First-principles data

compound	symmetry	system	method	remark	result
amorphous InGaZnO4 (cooled at 3 K/ps)	-	Zn atom (bonded to 4 O; 2.16 Å from the defect) at an O vacancy holding two H (charge 0; as two H on metals; the missing O was bonded to 2 In and 1 Zn; nearest metals In at 2.0 Å, In at 2.1 Å, Zn at 2.2 Å, Ga at 2.9 Å and Zn at 3.3 Å)	r²SCAN	such values missed their lab check; a learned potential made the glass; the sign means little, as η is near 1	⁶⁷Zn quadrupole coupling constant (C_Q) 30.2 MHz; EFG tensor asymmetry 0.92
single interstitial Tl atom in a-SiO<sub>2</sub>	-	charge q = +3, E<sub>F</sub> − E<sub>VBM</sub> = E<sub>g</sub>/2, mean of the per-cell minimum-energy sites	PBEsol on r²SCAN geometries	not checked against measurements; a learned potential made the glass	incorporation energy with respect to bulk Tl 8.70 eV; E<sub>sol</sub> (ref. free Tl atom) 6.32 eV
free-standing (011) slab of polar orthorhombic (Pca21) ZrO<sub>2</sub> with 8 cation layers	-	polar axis along c, under +1.5% biaxial strain, clean surfaces labeled by the as-cut polarization	one-shot HSE06 on r²SCAN+rVV10 orbitals and geometries	not checked against measurements; the film left that phase as it relaxed, and what it became depends on the search	surface excess energy per unit area, averaged over both sides and referenced to the equally strained crystal 1.182 J m-2; energy relative to the unstrained bulk monoclinic (P21/c) phase 440.1 meV per cation
Hf<sub>0.5</sub>Zr<sub>0.5</sub>O<sub>2</sub>:Ga (Pca2₁, 6.25% cation-site substitution, 1.56% of O sites vacant for charge balance)	-	(111) film, biaxial strain ε = +1%, one Hf<sub>15</sub>Zr<sub>15</sub>Ga<sub>2</sub>O<sub>63</sub> quasirandom cell, lowest-lying unconstrained +P to −P path found, 32 f.u.	GGA-PBEsol	not checked against measurements	energy barrier for polarization reversal 30.1 meV per formula unit
1T-HfS2	P-3m1	In on Hf's site	DD-RSH-CAM	-	nearest-neighbor In-S distance (charge state +1) 2.42 angstrom; In dopant offset from the lattice site at q = +1 1.03 angstrom; nearest-neighbor In-S distance (charge state -1) 2.61 angstrom; In dopant offset from the lattice site at q = -1 0.00 angstrom
bare monoclinic HfO2(001)	-	ordered monolayer of the phosphonic acid C11H25O4P (R-PO(OH)2 → RPO3H* + H*, R = 11-hydroxyundecyl, H* on a surface anion)	optB88-vdW on rev-vdW-DF2 geometries	not checked against measurements; a small difference, which magnifies errors; at one density or more, includes a rearrangement of the surface; at one density or more, protons moved, so the layer isn't quite the equation's product	ΔE<sub>rxn</sub> per additional molecule for a coverage change from 2.53 to 3.79 nm⁻² (exothermic if negative) -4.6 eV
gaseous CF4	-	name: carbon tetrafluoride	binary-encounter-Bethe (BEB) theory on Hartree-Fock orbitals with an ωB97M-V threshold	not checked against measurements; its ionization threshold is unsure	Maxwellian EII rate coefficient at kT_e = 2 eV 5.4e-18 m³/s; Maxwellian EII rate coefficient at kT_e = 3 eV 1.2e-16 m³/s; Maxwellian EII rate coefficient at kT_e = 5 eV 1.7e-15 m³/s; Maxwellian EII rate coefficient at kT_e = 10 eV 1.7e-14 m³/s
amorphous In-Ga-Zn oxide (In:Ga:Zn = 3:1:2)	-	O atom (of a hydroxyl; neighbours Zn at 1.94 Å (which has 4 O), Zn at 2.11 Å (4 O), In at 2.30 Å (6 O); H at 0.975 Å; 0.98 Å from the defect) at interstitial H (charge +1; as a hydroxyl; nearest metals Zn at 2.3 Å, Zn at 2.5 Å, Zn at 2.5 Å, In at 2.6 Å and In at 2.7 Å)	LAK with a full core hole on r²SCAN geometries	such values missed their lab check; a learned potential made the glass	O K-edge absorption onset shift relative to the same atom without the defect 2.04 eV; O K-edge XAS spectral centroid relative to that of the same atom in the absence of the defect 0.98 eV
Al/W co-substituted ZrO<sub>2</sub> (monoclinic, P21/c) with cation fractions of 12.5% and 6.25%, respectively	-	zero stress, one Zr<sub>26</sub>Al<sub>4</sub>W<sub>2</sub>O<sub>64</sub> special quasirandom structure (SQS)	r²SCAN+rVV10	-	effective coordination number of Al 5.0; average bond distance of Al to its bonded neighbors 1.899 angstrom; effective coordination number of Zr 6.4; average bond distance of Zr to its bonded neighbors 2.125 angstrom; effective coordination number of W 5.3; average bond distance of W to its bonded neighbors 1.917 angstrom
gas-phase abstraction reaction of TiF<sub>4</sub> with SiCl<sub>3</sub> to give TiF<sub>3</sub> and SiCl<sub>3</sub>F	-	-	PW6B95-D3(BJ)//ωB97X-D3(BJ)	the same calculation in ωB97M-V missed its lab check on transition metals' reaction enthalpies	enthalpy change of the reaction at 298 K -94.6 kJ/mol
an extra Li atom in amorphous Al3O3N	-	charge +1, Fermi level at mid-gap, mean over cells' lowest sites	r²SCAN	not checked against measurements; a learned potential made the glass	incorporation energy with respect to bulk Li -1.72 eV; E<sub>sol</sub> (ref. free Li atom) -3.29 eV
a-Si<sub>3</sub>N<sub>4</sub> slab terminated by NH<sub>2</sub> (4.3 nm⁻²) and NH (4.3 nm⁻²)	-	reaction N-H* + Hf(MeCp)2Me(OMe) → N-Hf(MeCp)2Me* + MeOH (Hf(MeCp)2Me(OMe) = methoxo(methyl)bis(methylcyclopentadienyl)hafnium) at a full inhibitor layer of butanal (bound by butanal → C4H8O*; 0.9 per nm²), simulation cell cross-section 1.16 nm²	r²SCAN+rVV10	one patch of a glass that a learned potential made; the slab has a lower form	Bader charge on the reacting N atom in the transition state -1.79 e; Bader charge on the reacting H atom in the transition state 0.57 e; Bader charge on the reacting Hf atom in the transition state 2.26 e; Bader charge on the reacting O atom in the transition state -1.23 e
gas-phase dissociative electron attachment e⁻ + WF5(NHtBu) → WF5⁻ + NHtBu	-	-	r²SCAN-D4//ωB97X-D3(BJ)	not checked against measurements	thermodynamic energy threshold E<sub>thr</sub> at 0 K 1.29 eV
Nb<sub>2</sub>AlC MAX phase	#194	relaxed using the r2SCAN functional	r²SCAN + Boltzmann transport with a constant relaxation time	this method missed its lab check on Hall coefficients for a constant mean free path; so anisotropic that a polycrystal's value can lie far from the mean	ordinary Hall effect (OHE) coefficient in a weak a-axis magnetic field at 295 K (negative for electrons) -4.16 ×10⁻¹⁰ m³/C; ordinary Hall coefficient R<sub>0</sub> in the low-field limit (T = 295 K, H ∥ c, negative for electrons) -0.363 ×10⁻¹⁰ m³/C; orientationally averaged weak-field ordinary Hall coefficient at 295 K -2.89 ×10⁻¹⁰ m³/C
N_O defect in a-In-Ga-Zn-O with a cation ratio of In:Ga:Zn = 1:4:1	-	oxygen position formerly bound to gallium at 1.85, 1.90 and 2.13 Å and zinc at 2.20 Å, Fermi level at the bottom of the conduction band, relative to half a molecule each of N<sub>2</sub> and O<sub>2</sub>	r²SCAN	a learned potential made the glass; not checked against measurements, and a related check on crystals missed; a single hole may be bound too weakly; one site in one model	charged-state formation energy (q = 0) 4.65 eV
amorphous Al2O3 with 7.2 OH per nm²	-	C atom (bonded to 3 H and N; one of 2 alike) of intact adsorbed SiMe3(NMe2), coverage 0.90 per nm²	r²SCAN ΔSCF on r²SCAN+rVV10 geometries	its lab check passed, but had no case like this; one small patch, and a learned potential made the glass; the surface is metastable, as it has a lower form	C 1s core-electron binding energy (CEBE) from the adsorbate-free substrate's vacuum level on a scale anchored to one measured line 291.20 eV